Computed values

1. ScInO3 (space group R-3, rhombohedral): MACE-MPA-0 (machine-learned potential) Voigt–Reuss–Hill shear modulus 70.43 GPa, Young's modulus (Voigt–Reuss–Hill average) 184.5 GPa, elastic stiffness coefficient c11 273.5 GPa, elastic stiffness coefficient c12 134.7 GPa, elastic stiffness coefficient c13 104.6 GPa, elastic stiffness coefficient c33 232.8 GPa
2. LaLuF6 (space group P2/m, monoclinic), In_La center, site fraction 1/4: MACE-MPA-0 (machine-learned potential) ΔE_sub 6.39 eV